Computed values

| compound | system | theory | remark | activation energy of the forward reaction [eV] |
|---|---|---|---|---|
| a Si dangling bond (backed by three Si) near the interface of SiO2 on Si(001) (model 3) | 0.8 Å into the Si from interface 2, total charge 0, reaction: Si• + HF → Si-F + H | r2SCAN+rVV10 | one path at one site in one model; the released atom ends up bonded, not free; not checked against measurements | 1.05 |